1. NO adsorbed on Cl-terminated Ge(100)-(2×1) with one Cl per dimer atom, coverage 0.78 per nm², reacted: its N on 2 Ge, inserted into a surface bond, and in the surface 1 Ge-Ge bond opened: RPBE-D3//r2SCAN+rVV10 (remark: not checked against measurements; other products may be lower) reactive adsorption energy relative to the gas-phase molecule (negative = exothermic) -0.14 eV